Crystal & Space group & Method & Density ρ [g/cc] & Decomposition energy (negative if stable) [meV atom⁻¹] & E_coh [eV per atom] & Density of states at the Fermi level [per eV per atom] \\
\hline
Mo1 Na1 O3 & Pnma, orthorhombic & r2SCAN & 4.90 & 6 & 5.24 & 0.23 \\